r2SCAN+rVV10 predicts that polar orthorhombic (space group No. 29) HfO2 co-substituted with Y (6.25% of cation sites) and Ce (3.12% of cation sites) plus compensating O-site vacancies (1.56% of O sites) (fully relaxed, one Hf29Y2CeO63 special quasirandom structure (SQS), single-domain, x_1 along the long axis and x_3 along P, with P referenced to fluorite) (remark: not checked against measurements) has an elastic constant C11 of 382 GPa, an elastic constant C22 of 392 GPa, an elastic constant C33 of 390 GPa, an elastic constant C23 of 130 GPa, an elastic constant C13 of 121 GPa and an elastic constant C12 of 151 GPa.

GGA-PBEsol gives wurtzite ZnO with 16.7% Li and 16.7% Ga on the cation sublattice (fully relaxed, single Zn32Li8Ga8O48 SQS, single domain) (remark: not checked against measurements) an elastic constant C11 of 172 GPa, an elastic constant C12 of 94 GPa, an elastic constant C13 of 82 GPa, an elastic constant C33 of 174 GPa and an elastic constant C44 of 37 GPa.